Computed values

MACE-MPA-0 (machine-learned potential) run on MgCdZn2Te4 [Cm] finished: G_Hill = 15.55 GPa, Hill-averaged Young's modulus = 41.25 GPa, Poisson's ratio (Hill) = 0.327, isotropic aggregate VP = 3.493 km s⁻¹, speed of sound (shear waves, polycrystal) = 1.773 km s⁻¹, ΘD (elastic) = 185.1 K
optB88-vdW run on Zr2SnPtS8 [C2/m] finished: hole effective mass mh* harmonically averaged over directions = 0.658 m₀
GGA-PBE run on MnFe2O4 [I41/amd], Sn substitutional on Fe (Sn_Fe), substitution level 1/8 finished: cell parameter a = 6.043 angstrom
GGA-PBEsol run on ordered Ta0.25Nb0.75(110) surface [Fm-3m], 6.9-Å-thick slab finished: work function = 4.75 eV
HSE06@PBE run on Mg2SnO4(010) surface [Pbam], 14.7-Å-thick slab finished: ionization potential (IP) = 7.99 eV
RPBE run on SrCu2As2(101) surface [I4/mmm], 7.7-Å-thick slab finished: work function = 4.54 eV
MACE-MPA-0 (machine-learned potential) run on Mg6Al2ScGaO12 [Pm] finished: G_Hill = 35.93 GPa, Hill-averaged Young's modulus = 99.47 GPa, maximum zone-centre vibrational frequency of the computational cell = 754.0 cm-1, mixing energy relative to Mg3AlGaO6 and Mg3AlScO6 in the R3m structure = -4.217 meV per atom, Poisson's ratio (Hill) = 0.384, isotropic aggregate VP = 7.612 km s⁻¹
GGA-PBE run on hexagonal antiperovskite Ba3NBi finished: atomic volume = 34.9 Å³ per atom
GGA-PBEsol run on ordered InBr0.5I0.5(010) surface [Amm2], 11.6-Å-thick slab finished: ionization potential (IP) = 4.95 eV
r²SCAN run on ordered PbS0.5Se0.5 [P4mm] finished: E_form = -0.68 eV per atom
r²SCAN run on Ti2CN [P4/mmm] finished: N(E) within ~0.4 eV of EF = 0.294 states/eV per atom
GGA-PBEsol run on PdNiInSb(100) surface [Pmn21], 5.5-Å-thick slab finished: work function = 4.27 eV